[DFT-PBE] Li₂N₂Zr (P3̄m1, #164), biaxially strained by +1.6% in the (0001) plane, cell otherwise fixed: reciprocal of the direction-averaged inverse hole effective mass = 0.502 mₑ
[PET-OMAD-S (machine-learned potential)] Ti4CN3 (Pm-3m): longitudinal sound velocity v_l (polycrystalline) = 9.827 km s⁻¹, transverse sound velocity v_t of the polycrystalline aggregate = 5.798 km s⁻¹, Debye temperature (elastic) = 905.9 K